transition-state theory on ωB97M-V//r2SCAN+rVV10 gives tetrakis(dimethylamido)hafnium adsorbed on a full inhibitor layer of (dimethylamino)dimethyl(3,3,3-trifluoropropyl)silane (bound by SiMe2(C2H4CF3)(NMe2) + H* → SiC5H10F3* + C2H7N; 1.7 per nm²) on amorphous HfO2 with 6.7 OH per nm² (1.19 nm² cell, gas at 10 Pa) (remark: not checked against measurements; one patch of a glass that a learned potential made; with estimated vibrations) a log10 of the equilibrium fractional coverage by the intact molecule, ignoring reactions (250 °C) of -7.4.